First-principles data

At the DFT-PBEsol level, Au2O3Br in R-3m, #166 (fixed Au2O3Cl cell) shows a mean distance to the closest neighbouring atom of 2.186 Å and an average nearest-neighbor distance at the 6-coordinate Br site of 2.935 Å.